SiOCN glass (H atomic fraction 11%, model stoichiometry Si₄₀O₄₀N₁₈C₁₀H₁₄), reaction Si-N + CH3OH → Si-OCH3 + H-N of one molecule with one Si-N bond, one typical 1.72 Å Si–N bond, bonded neighbours: 2 O and 2 N for the target Si, 3 Si for the outgoing N, whose back-bonds lie at 122° and 127° to the bond by r²SCAN+rVV10 (remark: the glass is a bond-switching model) => ZPE(pre-reaction complex) − ZPE(free molecule) − ZPE(empty glass) 0.10 eV
product complex (PC) for the ligand exchange RuF₅(g) + GeH₄(g) → RuHF₄(g) + GeH₃F(g), quartet PES by ωB97X-D3(BJ) => scissile Ru–F bond distance 2.29 Å, Mayer bond index of the Ru-F bond that the reaction cleaves 0.17, scissile Ge–H bond distance 4.98 Å, Mayer bond index of the Ge-H bond that the reaction cleaves 0.00, Ru–H separation for the bond created by the reaction 1.55 Å, Mayer bond order of the Ru–H bond formed in the reaction 0.92
monoclinic hafnium(IV) oxide, silicon–copper defect pair (Si_Hf–Cuᵢ), charge +2, spin 1/2, about C1 symmetry, nucleus: Cu with 5 O at 1.91 to 2.24 Å, 1 Si at 2.52 Å and 1 Hf at 2.74 Å, part of the defect and with the most spin by HSE06 (remark: transition-metal guests' couplings missed their lab check; much of the isotropic part may be the PAW potential's error; the orbital term is left out, and may be large) => principal value of A(⁶³Cu) closest to zero -7.08 MHz, ⁶³Cu principal hyperfine coupling constant (intermediate in magnitude) -92.8 MHz, largest-magnitude principal value of the ⁶³Cu hyperfine tensor -852 MHz, A_iso^core(⁶³Cu) -207 MHz
amorphous indium gallium zinc oxide with an atomic ratio of In:Ga:Zn = 1:4:1, O atom (neighbours Ga at 1.85 Å (which has 5 O), Ga at 2.00 Å (6 O), In at 2.13 Å (6 O); 2.84 Å from the defect) at interstitial H (charge -1; as H on metal; nearest metals Ga at 1.5 Å, Ga at 2.6 Å, Ga at 2.6 Å, In at 2.9 Å and Zn at 3.2 Å) by HSE06 ΔSCF on r²SCAN geometries (remark: not checked against measurements; a learned potential made the glass; usually not the lowest form at this charge; includes a lasting rearrangement of the glass; without the cell's charged background, about 0.2 eV higher per unit of positive charge) => ΔEB(O 1s) with respect to the pristine-film O average -0.43 eV
reaction Rh(C2H4)2(Cp)* → Rh(cyclo[CCHCHCHCH])(C2H4)2* + H* on Rh(111) by harmonic transition-state theory on rev-vdW-DF2 (remark: this method missed its lab check on barriers; an adsorbate's ring lies on the surface, and has nearly left its metal) => log₁₀(k_−1/s⁻¹), reverse step, per site with θ = 1 for each reacting adsorbate, T = 300 °C -7.1
monoclinic zirconium(IV) oxide (No. 14), scandium–yttrium defect pair (Sc_Zr–Y_Zr), charge -1, spin 1/2, about C1 symmetry, nucleus: O with 3 Zr at 2.06 to 2.18 Å, 2.68 Å from the atom with the most spin by HSE06 (remark: this charge is never the stable one) => isotropic ¹⁷O HFCC -9.48 MHz, anisotropic part b of the ¹⁷O hyperfine interaction (A∥ = a_iso + 2b) -9.28 MHz, ¹⁷O nuclear quadrupole coupling e²Qq/h 0.83 MHz, η 0.80, net spin within the atom's Voronoi cell 0.053 electrons, net s-electron spin within the atom's projector augmented-wave sphere 0.002 electrons
SiCl₃OCH(CH₂N(CH₃)₂)(CH₃) adsorbate on the Ni/Si-terminated NiSi (010) facet (Miller indices for b < a < c) by optB88-vdW//rev-vdW-DF2 (remark: the same calculation in rev-vdW-DF2 missed its lab check on binding energies; the surface itself rearranges) => ΔG_ads (harmonic approximation, 200 °C, 10 Pa) 0.03 eV, ΔG_ads (harmonic approximation, 300 °C, 10 Pa) 0.33 eV, ΔG_ads (harmonic approximation, 400 °C, 10 Pa) 0.63 eV
F-terminated m-ZrO₂(1̄11) (18.0 F nm⁻²), reaction Zr* + 4 F* + Zn(C2H5)2(g) → Zr vacancy + ZrF3(C2H5)(g) + ZnF(C2H5)(g) at a top Zr atom (originally bonded to 6 F; already out on the surface, 6.4 Å from its lattice site), rebuilt surface, 1.33 nm² simulation cell by RPBE//r²SCAN+rVV10 (remark: r2SCAN+rVV10 missed its lab check on which materials etch; the surface has many rebuilt forms, and lower ones may exist; the surface is metastable, as it has a lower form) => overall reaction energy per atom removed 2.04 eV
bare Mo(110) slab, I atom (bonded to Ti, and to 3 Mo of the surface; one of 2 alike) of intact adsorbed TiI4, adsorbate coverage of 0.89 per nm² by r²SCAN ΔSCF on r²SCAN+rVV10 geometries (remark: its lab check passed, but had no case like this; partly dissociated, with a bond stretched by over 18%; at best metastable, as a reacted form is lower) => I 3d5/2 core-level binding energy (CLBE, Fermi-level reference, aligned to one measured peak) 620.39 eV
vacancy-compensated Mg-doped Pca2₁ Hf₀.₇₅Zr₀.₂₅O₂, Mg on 6.25% of cation sites and vacancies on 3.12% of O sites, zero external stress, one Hf₂₃Zr₇Mg₂O₆₂ SQS supercell, one domain, index 1 for the long axis and 3 for the polar axis, pointing along P relative to fluorite by LDA (remark: not checked against measurements) => elastic stiffness C44 77 GPa, elastic stiffness C55 84 GPa, elastic stiffness C66 110 GPa
single Mo atom adsorbed at a close-packed step of Nb(110) by transition-state theory on RPBE with PBEsol's prefactor (remark: the same calculation in r2SCAN+rVV10 missed its lab check on barriers; the adatom is metastable, as it's lower once it enters or rearranges the surface; the slab's magnetism may be an artefact; the prefactor is assumed, and may be tenfold off) => step-edge exchange rate per path for adatom descent at 25 °C 8.7e+07 s⁻¹, step-edge exchange rate per path for adatom descent at 100 °C 6.3e+08 s⁻¹, step-edge exchange rate per path for adatom descent at 250 °C 6.1e+09 s⁻¹, step-edge exchange rate per path for adatom descent at 400 °C 2.1e+10 s⁻¹
am-Ga₂O₃, O atom (bonded to 3 Ga at 1.85 to 1.88 Å) (the higher in coupling of 2 such), quenched sample no. 8, free of defects by r²SCAN with semicore states (remark: such values missed their lab check; a learned potential made the glass) => electric quadrupole coupling constant C_Q of the O-17 nucleus 5.42 MHz
polar Pca2₁ phase of HfO₂ with 9.38 cat.% Sc and 9.38 cat.% P, zero stress, single Hf₂₆Sc₃P₃O₆₄ SQS, lowest-energy unconstrained switching path found, 32 f.u. reversed by r²SCAN+rVV10 (remark: not checked against measurements; the saddle is unconfirmed; may be too low) => transition-state energy for polarization switching, relative to the initial polar state 83.5 meV per formula unit
adsorbate-free Pd(111) surface, ordered monolayer of the thiol C12H26S (R-SH → RS* + ½ H2, R = dodecyl), 3.81 molecules/nm², 1 per cell by BEEF-vdW on rev-vdW-DF2 geometries (remark: this kind of calculation missed its lab check; r2SCAN+rVV10's magnetism here may be an artefact; such changes were mostly too negative) => ΔΦ -1.42 eV
β-Si₃N₄(0001) with NH₂ and NH coverages of 6.0 and 6.0 nm⁻², etch step (*N)Si(OH)3 + H2O(g) + H2O(g) → *NH + H2O(g) + Si(OH)4(g) (H2O breaking the last Si-N back bond, with a second H2O as the proton's relay; once the site has reacted with 2 H2O), lateral cell size: 1.50 nm² by transition-state theory on r²SCAN+rVV10 (remark: this method missed its lab check on barriers) => log10 of the forward rate constant (s⁻¹) at 25 °C, starting from the adsorbed reactant -18.0, log10 of the forward rate constant (s⁻¹) at 250 °C, starting from the adsorbed reactant -4.8, log10 of the forward rate constant (s⁻¹) at 600 °C, starting from the adsorbed reactant 2.3
bare α-Al2O3(0001), surface O atom (bonded to 3 Al, and to Si of the adsorbate; level with the adsorbate-free surface's top heavy atom) beside intact adsorbed SiH2, coverage 0.73 per nm² by r²SCAN on r²SCAN+rVV10 geometries (remark: at best metastable, as a reacted form is lower) => Bader charge on O in the ground state -1.69 e, final-state partial charge on O from Bader analysis, including the charge of the core hole -0.99 e
Al(CH₃)₂ on Al/Co-terminated CoAl(110) with 6.6 preadsorbed CO per nm², periodic surface cell of 0.91 square nanometres by rev-vdW-DF2 (remark: this method missed its lab check on clean surfaces) => E_f [reference phases: Al(s), CH₄(g), H₂(g)] -0.20 eV
lone Au adatom on stepped Ir(111) at the B step (triangular microfacet) by RPBE => total-energy difference, adatom at the base of the step minus adatom on the terrace -0.421 eV
alpha-cristobalite SiO₂ (101) surface carrying 4.9 × 10¹⁴ single silanols/cm², band of the O-H stretch of weakly hydrogen-bonded OH bonded to Si (one mode per cell) at the reacting site before the step Hf-O-H* + ZnEt2 → Hf-O-ZnEt* + C2H6 (earlier: HfCl4 binds at O-H and loses Cl as HCl, then H2O replaces the grafted group's Cl with OH, releasing HCl (three times)), slab model with a cell area of 1.6 nm² by PBEsol (remark: not checked against measurements) => per-cell infrared absorption intensity for light polarized normal to the surface 2.3 km/mol
HfO₂ on Al₂O₃ (both amorphous), O atom (bonded to 3 Al at 1.75 to 1.95 Å; 2.4 Å from the defect's centre; 4.5 Å into the amorphous Al2O3 from the other interface) at interstitial H (charge -1; 4.7 Å into the amorphous Al2O3 from the interface) in a stack by HSE06 ΔSCF (remark: atoms' shifts narrowly missed their lab check; one small model of the interface) => O 1s CLS vs. mean BE inside defect-free a-Al₂O₃ -0.73 eV
bare Ru(0001), band of the symmetric Ru-C stretch of CH3 bonded to three Ru (3 modes per cell) at the reacting site after the step AlMe2* → AlMe* + Me* (earlier: AlMe3 monomer dissociates at its bond to Me), 1.0 nm² cell by PBEsol (remark: one Me had left the Al atom beforehand, which the equation doesn't show; the product may have lower forms) => average interatomic distance in the bonds that stretch 2.240 Å
wurtzite GaN (P63mc), As on N's site next to F on N's site, net spin 0 μB at charge +2 and 1 μB at charge +1, in a metastable form at charge +2 by HISS (remark: one charge is never the lowest (negative U); one vibration describes it poorly; such values missed their lab check) => HR factor, q = +2, starting at the q = +1 geometry 58, effective phonon frequency ħΩ for charge state +2 in the +2/+1 configuration coordinate diagram 25 meV, effective phonon frequency ħΩ for charge state +1 in the +2/+1 configuration coordinate diagram 29 meV, spectral width of the emission at T = 0 K (h⁺ capture, initial q = +1) 0.48 eV
diamond cubic Si (Fd-3m), Ga on Si's site next to Te on Si's site, charge 0, spin 1/2, about C3v symmetry, nucleus: Si with 4 Si at 2.36 Å, 4.48 Å from the atom with the most spin, mean of 3 alike, the lower in isotropic coupling's size of 2 such by r²SCAN on HSE06 geometries (remark: the cell is far too small for this state; sensitive to the k-mesh) => net spin within the atom's Voronoi cell 0.002 electrons
amorphous In2O3, O atom (bonded to 5 In at 2.13 to 2.54 Å), defect-free, quenched sample 5 by r²SCAN with semicore states (remark: such values missed their lab check; a learned potential made the glass; the sign means little, as η is near 1) => electric quadrupole coupling constant C_Q of the O-17 nucleus 3.22 MHz